Calculated properties

CH3C(CH2)(CH3)NH2 on Mo/N-terminated β-Mo2N(001) by rev-vdW-DF2 => Bader charge on the adsorbate (net) -0.38 e, ΔΦ (after minus before adsorption) at one adsorbate per 1.08 nm² -0.66 eV, ω_max of the adsorbate (harmonic) 3368 1/cm
Ni2Si (Pnma), Al on Ni's site, the 4c Ni site whose nearest neighbor is Si at 2.32 Å by LAK + defect scattering theory (remark: not checked against measurements) => Δρ0,avg/c in the dilute limit 14.9 μΩ cm per at.%
H/Si(111) at a coverage of one H on every top-layer Si atom, etch step (*Si)GeH2(OH) + H2O(g) → *SiH + GeH2(OH)2(g) (H2O breaking the last Ge-Si back bond), computational cell spanning 1.15 nm² in the surface plane by r²SCAN+rVV10 (remark: not checked against measurements; the reference surface relaxed to a lower form) => energy change on adsorption of the intact reactant (negative if bound) -0.36 eV, relative energy of the separated products (separated reactants = 0) 0.13 eV, relative energy of the adsorbed product state (separated reactants = 0) -0.03 eV, desorption energy of the gas-phase product 0.16 eV
gaseous Mo(NtBu)F⁺, triplet, cation of: (tert-butylimido)fluoromolybdenum by ωB97X-D3(BJ) => Mo partial atomic charge (Hirshfeld) 1.04 e, Hirshfeld charge of the tert-butylimido group 0.18 e, F partial atomic charge (Hirshfeld) -0.22 e, spin population (Hirshfeld) of the molybdenum atom 2.05, NtBu spin population (Hirshfeld) -0.14, spin population (Hirshfeld) of the fluorine atom 0.09
amorphous Si3N4 surface with 4.3 NH2 nm⁻² and 4.3 NH nm⁻², W(CO)6 adsorbed, cell footprint 1.16 nm² by r²SCAN+rVV10 (remark: one patch of a glass that a learned potential made; the slab has a lower form) => closest approach of the molecule's O to any surface H atom 2.40 Å, Bader net charge of the adsorbate -0.04 e
intact O2 molecule in the interstitial space of amorphous In–Ga–Zn oxide (In/Ga/Zn = 3/2/1), site next to a void, relaxing at q = 0 to triplet O2 with no O–metal bonds, Fermi level at the CBM, referenced to gas-phase O2 by HISS (remark: a learned potential made the glass; not checked against measurements, and a related check on crystals missed; without dispersion; one site in one model; includes a lasting rearrangement of the glass) => energy of formation for charge state -2 -0.45 eV
gaseous AsHF2⁻, doublet, anion of: difluoroarsine by ωB97X-D3(BJ) => zero-point vibrational energy 0.265 eV
gas-phase dissociative ionization e⁻ + Sn(nBu)Cl2 → Sn(nBu)Cl⁺ + Cl + 2 e⁻ by B2GP-PLYP-D3(BJ)//ωB97X-D3(BJ) (remark: not checked against measurements) => thermochemical onset at 0 K 10.40 eV
Sr-doped polar orthorhombic HfO2 (Pca2₁) with Sr on 9.38% of cation sites and charge-compensating vacancies on 4.69% of O sites, no applied stress, one SQS realization with cell contents Hf29Sr3O61 by r²SCAN+rVV10 (remark: the polar phase is strongly distorted) => volume/cation 34.09 Å³, mean polar shift of the anions from ideal fluorite positions 0.201 Å
Σ13 (431)[-111] symmetric tilt grain boundary in bcc Mo by r²SCAN (remark: this method missed its lab check) => EGB 1.931 J/m^2, interface excess volume per area 0.25 Å
Eu-doped polar orthorhombic Hf0.5Zr0.5O2 (Pca2₁) with Eu on 18.8% of cation sites and charge-compensating vacancies on 4.69% of O sites, σ = 0, Hf13Zr13Eu6O61 SQS (one configuration), monodomain, direction 1 = longest axis, direction 3 = +P defined from the fluorite structure by PBEsol (remark: not checked against measurements; the polar phase is strongly distorted; a more distorted form of the stress-free polar phase is lower) => piezoelectric strain coefficient d33 -1.6 pm/V, piezoelectric strain coefficient d31 3.5 pm/V, piezoelectric strain coefficient d32 -1.8 pm/V, piezoelectric strain coefficient d15 1.5 pm/V, piezoelectric strain coefficient d24 11.9 pm/V, effective thin-film piezoelectric constant d33,f, clamped in plane, along c -1.26 pm/V
amorphous indium gallium zinc oxide with an atomic ratio of In:Ga:Zn = 2:1:1, O atom (bonded to 3 In and 1 Ga; 2.75 Å from the defect) at an O vacancy holding one H (charge +1; as H on metal; the missing O was bonded to 1 In and 2 Ga; nearest metals Ga at 1.8 Å, In at 2.0 Å, Ga at 2.7 Å, Zn at 3.2 Å and In at 3.3 Å) by r²SCAN (remark: not checked against measurements; a learned potential made the glass; without the cell's charged background, about 0.2 eV higher per unit of positive charge; with the core hole its sign may differ) => O 1s XPS binding energy shift (initial-state approximation) referenced to the mean of all O sites in the defect-free film 0.51 eV, change in the atom's initial-state O 1s binding energy on introducing the defect 0.06 eV
CH2OH(ads) → HCHO(ads) + H(ads) on hexagonal MoSi2(10-11) (Si termination) by harmonic transition-state theory on r²SCAN+rVV10//rev-vdW-DF2 (remark: the same calculation in rev-vdW-DF2 missed its lab check on barriers; the surface itself rearranges) => lg(k_fwd/s⁻¹) at 200 °C 6.6, lg(k_fwd/s⁻¹) at 300 °C 7.7, lg(k_fwd/s⁻¹) at 400 °C 8.5
Rh (rhodium) (Fm-3m), W substituting for Rh at an intrinsic stacking fault (ISF) on (111) by RPBE on r²SCAN geometries (remark: not checked against measurements) => E_seg at the site nearest the fault plane, negative for binding -0.138 eV
non-crystalline InGaZnO4, O atom (bonded to 3 In and 1 Zn; 2.75 Å from the defect) at an O vacancy (charge +2; the missing O was bonded to 3 In and 1 Zn; nearest metals Zn at 1.7 Å, In at 2.2 Å, In at 2.3 Å, Ga at 3.1 Å and Ga at 3.3 Å) by r²SCAN (remark: not checked against measurements; a learned potential made the glass; includes a lasting rearrangement of the glass; without the cell's charged background, about 0.2 eV higher per unit of positive charge; with the core hole its sign may differ) => O 1s XPS binding energy shift (initial-state approximation) referenced to the mean of all O sites in the defect-free film 0.08 eV, change in the atom's initial-state O 1s binding energy on introducing the defect -0.04 eV
a-In-Zn-O (cation ratio In:Zn = 1:1), H atom (neighbours In at 1.84 Å (which has 4 O), In at 2.16 Å (4 O), In at 2.35 Å (5 O), In at 2.41 Å (5 O); nearest O at 2.50 and 2.56 Å) at an O vacancy holding two H (charge +2; as one H on metal and a hydroxyl; the missing O was bonded to 4 In; nearest metals In at 1.9 Å, In at 2.2 Å, In at 2.3 Å, In at 2.3 Å and Zn at 3.5 Å) by HSE06 on r²SCAN geometries (remark: such values missed their lab check, which had only other elements; a learned potential made the glass) => ²H NMR quadrupolar coupling parameter C_Q 0.038 MHz, quadrupolar asymmetry 0.10
polar orthorhombic (Pca21) ZrO2 with Yb on 18.8% of the cation sites and compensating vacancies on 4.69% of the O sites, stress-free, one quasi-random Zr26Yb6O61 cell by PBEsol (remark: not checked against measurements; the polar phase is strongly distorted) => Hill bulk modulus, BH 190 GPa, GH 80 GPa
bare W(110), reaction C4H9* + H2O → C4H10 + OH* at a full inhibitor layer of butanethiol (bound by BuSH → C4H9* + S* + ½ H2; 2.7 per nm²), 1.48 nm² cell, gas at 10 Pa by transition-state theory on r²SCAN+rVV10 (remark: this method missed its lab check on layers' densities and losses; includes a rearrangement of the surface; the loss may only thin the layer) => log10 of net reaction events per site per second at 150 °C, disregarding competing reactions -4.2, log10 of net reaction events per site per second at 250 °C, disregarding competing reactions -3.1, log10 of net reaction events per site per second at 350 °C, disregarding competing reactions -2.4, log10 of net reaction events per site per second at 450 °C, disregarding competing reactions -1.8
reaction [Ti(OH)4(H2O)2] + NH2OH ⇌ [Ti(NH2O)(OH)3(H2O)] + 2 H2O in aqueous solution, ligand, in any protonation state: hydroxylamine by DLPNO-CCSD(T)/CBS//B3LYP-D4 plus ωB97M-V/SMD solvation with no outer waters (remark: not checked against measurements, and ωB97M-V/SMD's mean absolute error on binding constants is 8.1 log units) => logarithm of the equilibrium constant (log_10 K) at 25 °C 8.1
gaseous WH3, name: tungsten trihydride by CCSD(T)//ωB97X-D3(BJ) (remark: not checked against measurements) => first vertical ionization energy 8.67 eV, vertical electron affinity 0.49 eV, adiabatic electron affinity (EA_a) 0.94 eV, anion vertical electron detachment energy (VEDE) 1.51 eV
Ta3S2 (Aem2), DFT-r2SCAN optimised structure, c0 < a0 < b0 by LAK (remark: its Fermi surface is small, so slight doping could change this greatly) => specific Sharvin conductance, (001) plane 0.0255 ×10¹⁵ S/m², specific Sharvin conductance, (100) plane 0.0244 ×10¹⁵ S/m², specific Sharvin conductance, (010) plane 0.00883 ×10¹⁵ S/m², specific Sharvin conductance, (110) plane 0.0226 ×10¹⁵ S/m², specific Sharvin conductance, (101) plane 0.0263 ×10¹⁵ S/m², specific Sharvin conductance, (011) plane 0.0246 ×10¹⁵ S/m²
gaseous SeH(OtBu), name: (tert-butoxo)hydridoselenium by PBE0-D3(BJ)//ωB97X-D3(BJ) (remark: not checked against measurements) => first vertical ionization energy 8.72 eV, adiabatic electron affinity (EA_a) 0.72 eV, anion vertical electron detachment energy (VEDE) 2.26 eV
α-cristobalite SiO2(101) surface with 4.9 single silanol groups per nm², band of the bend of OH bonded to Si (the lower in wavenumber of 2 such; one mode per cell) at the reacting site before the step O-H* + SiPh(OMe)3 → O-SiPh(OMe)2* + MeOH, cell covering 1.6 square nanometres by PBEsol (remark: not checked against measurements; rough, from few k-points) => infrared band strength per cell, summed over the two in-plane axes 73 km/mol
Ti(NH2)F2(a) → Ti(NH)F2(a) + H(a) on TiN(100)-N/Ti by r²SCAN+rVV10//rev-vdW-DF2 (remark: the same calculation in rev-vdW-DF2 missed its lab check) => activation energy (Ea) relative to the adsorbed reactant state 1.06 eV